Calculated properties

1. MgTiO3(0001) [R-3] grown on MnTiO3(0001) [R-3]: r2SCAN+rVV10 work of separation 2.39 J m-2, smallest cross-interface atomic separation 2.17 Å, interface dipole potential 0.115 eV
2. Zn(0001) [P63/mmc] grown on Na2Se(111) [Fm-3m], fit 2: r2SCAN+rVV10 (remark: this method failed a lab check: work of separation) work of separation 0.414 J m-2
3. P212121 BaSiO3(001) on R-3c Al2O3(0001): r2SCAN+rVV10 work of separation 1.79 J m-2, smallest cross-interface atomic separation 1.77 Å, interface dipole potential -0.940 eV
4. Ni2Si(100) [Pnma] grown on Cd(0001) [P63/mmc]: r2SCAN+rVV10 work of separation 2.29 J m-2, smallest cross-interface atomic separation 2.55 Å, Φ(film) − Φ(substrate) 0.765 eV
5. Mo(110) [Im-3m] grown on Hf3Te2(001) [I4/mmm]: r2SCAN+rVV10 work of separation 1.65 J m-2, smallest cross-interface atomic separation 2.72 Å, Φ(film) − Φ(substrate) 0.690 eV
6. GeS(100) [Pnma] grown on Ga2O3(0001) [R-3c]: r2SCAN+rVV10 work of separation 0.709 J m-2, smallest cross-interface atomic separation 1.95 Å, interface dipole potential -0.209 eV
7. LaAlO3(10−10) (rhombohedral perovskite structure)/Os(0001) interface: r2SCAN+rVV10 (remark: this method failed a lab check: a work of adhesion's change between two substrates) work of separation 1.14 J m-2, W_ad (capped at 2γ_metal) 1.14 J m-2, contact angle 133 degrees
8. Cs2HgO2(001) [I4/mmm] grown on ScN(100) [Fm-3m]: r2SCAN+rVV10 work of separation 0.379 J m-2, smallest cross-interface atomic separation 2.43 Å, interface dipole potential -3.27 eV
9. Pt(100) [Fm-3m] grown on RuTe2(100) [Pa-3]: r2SCAN+rVV10 (remark: this method failed a lab check: work of separation) work of separation 2.55 J m-2
10. Pm-3m KMgF3(110) on I-42d CuGaSe2(110): r2SCAN+rVV10 work of separation 0.626 J m-2, smallest cross-interface atomic separation 2.00 Å, interface dipole potential -1.22 eV
11. P6/mmm NdGa2(0001) on I41/amd ThSiO4(100): r2SCAN+rVV10 (remark: this method failed a lab check: work of separation) work of separation 1.46 J m-2
12. Sn(100) [I41/amd] grown on Ta2Te3(20-1) [C2/m]: r2SCAN+rVV10 work of separation 0.431 J m-2, smallest cross-interface atomic separation 3.15 Å, Φ(film) − Φ(substrate) -0.678 eV
13. Co2Si(100) [Pnma] grown on Rb2PtS2(001) [Immm], fit 2: r2SCAN+rVV10 (remark: this method failed a lab check: work of separation) work of separation 1.18 J m-2
14. Nb2O5(100) [C2/c] grown on InGaO3(0001) [P63/mmc]: r2SCAN+rVV10 work of separation 1.42 J m-2, smallest cross-interface atomic separation 1.87 Å, interface dipole potential 0.652 eV
15. P-4m2 InGaP2(100) [zincblende (110)] on P4/nmm LaOBr(001): r2SCAN+rVV10 work of separation 0.196 J m-2, smallest cross-interface atomic separation 3.47 Å, interface dipole potential 0.218 eV
16. NbC(100) [Fm-3m] grown on Sc3InN(100) [Pm-3m]: r2SCAN+rVV10 work of separation 3.77 J m-2, smallest cross-interface atomic separation 2.24 Å, Φ(film) − Φ(substrate) 0.259 eV
17. Au(110) [Fm-3m] grown on Sr2Nb2O7(010) [Cmc21]: r2SCAN+rVV10 (remark: this method failed a lab check: work of separation) work of separation 0.673 J m-2
18. Pt(111) on Y2SiO5(−111) (X2 oxyorthosilicate structure): r2SCAN+rVV10 (remark: this method failed a lab check: a work of adhesion's change between two substrates) work of separation 1.21 J m-2, W_ad (capped at 2γ_metal) 1.21 J m-2, contact angle 115 degrees
19. Nb(111) [Im-3m] grown on In4Sn3O12(001) [P-1]: r2SCAN+rVV10 (remark: this method failed a lab check: work of separation) work of separation 3.83 J m-2
20. Au(100) [Fm-3m] grown on SrBi2O4(100) [C2/m]: r2SCAN+rVV10 (remark: this method failed a lab check: work of separation) work of separation 0.668 J m-2
21. Pt(110) [Fm-3m] grown on La2BiO2(101) [I4/mmm], fit 2: r2SCAN+rVV10 work of separation 2.60 J m-2, smallest cross-interface atomic separation 2.19 Å, Φ(film) − Φ(substrate) 2.19 eV
22. CuAlSe2(110) [I-42d] grown on Ge(110) [Fd-3m]: r2SCAN+rVV10 work of separation 1.52 J m-2, smallest cross-interface atomic separation 2.31 Å, interface dipole potential -0.0158 eV
23. NbC(110) (rock salt structure)/K(110) interface: r2SCAN+rVV10 work of separation 1.26 J m-2, W_ad (capped at 2γ_metal) 0.265 J m-2, contact angle 0 degrees, separation between the metal and substrate slabs 2.39 Å
24. N-terminated Ta2N(11−21) (ε-Fe2N structure)/Ca(111) interface: r2SCAN+rVV10 work of separation 1.83 J m-2, W_ad (capped at 2γ_metal) 1.12 J m-2, contact angle 0 degrees, separation between the metal and substrate slabs 1.54 Å
25. CuCl(110) [F-43m] grown on BP(110) [F-43m]: r2SCAN+rVV10 work of separation 1.06 J m-2, smallest cross-interface atomic separation 1.88 Å, interface dipole potential -0.0511 eV
26. Hf2N2S(01-11) [P-3m1] grown on GeO2(100) [P42/mnm]: r2SCAN+rVV10 work of separation 0.742 J m-2, smallest cross-interface atomic separation 1.84 Å, interface dipole potential -0.264 eV
27. In(110) [I4/mmm] grown on FePd(001) [P4/mmm]: r2SCAN+rVV10 work of separation 2.57 J m-2, smallest cross-interface atomic separation 2.67 Å, Φ(film) − Φ(substrate) -0.608 eV
28. Fm-3m Rh2P(110) on P42/mnm IrO2(100): r2SCAN+rVV10 work of separation 2.30 J m-2, smallest cross-interface atomic separation 1.71 Å, Φ(film) − Φ(substrate) -1.30 eV
29. GaN(110) [F-43m] grown on SrCaSi(100) [Pnma]: r2SCAN+rVV10 work of separation 1.59 J m-2, smallest cross-interface atomic separation 2.22 Å, interface dipole potential 2.47 eV
30. BaCl2(001) [Pnma] grown on GaAs(111)B [F-43m]: r2SCAN+rVV10 work of separation 0.461 J m-2, smallest cross-interface atomic separation 2.36 Å, interface dipole potential -1.16 eV
31. NiSi3P4(102) [I-42m] grown on AlAsO4(01-12) [P3121]: r2SCAN+rVV10 work of separation 1.12 J m-2, smallest cross-interface atomic separation 1.57 Å, interface dipole potential -1.76 eV
32. TaRuSb(110) [F-43m] grown on InP(110) [F-43m]: r2SCAN+rVV10 work of separation 2.23 J m-2, smallest cross-interface atomic separation 2.35 Å, interface dipole potential 0.253 eV